Computed values

DFT (r2SCAN) run on CsLaPdO₃ (space group C2/m, #12) finished: mean Bader charge (Cs) = 0.80 e, mean Bader charge (La) = 2.10 e, mean Bader charge (Pd) = 0.75 e, mean Bader charge (O) = -1.22 e
DFT (r2SCAN) run on Pt3Ga2As (space group Cmcm) finished: interband ε2 (0.5 eV) = 103, interband ε2 (0.75 eV) = 55, interband ε2 (1 eV) = 37, interband ε2 (1.25 eV) = 28, interband ε2 (1.5 eV) = 19, interband ε2 (2 eV) = 12